With GGA-PBEsol, we obtain for a neutral Ba vacancy (V$_{Ba}$) in barium silver gallium germanide (Ba$_2$AgGa$_4$Ge$_3$) (P$\bar{4}$m2, tetragonal) (relative to the pure elements, supercell of 30 atoms) a formation energy of 2.93 eV.
Calculations on a neutral O vacancy in Zr6NO (R-3) (32-atom cell, from the pure elements) with HSE06 (remark: doubtful: it includes the strain energy of another functional's geometry) yield a formation energy of 5.89 eV.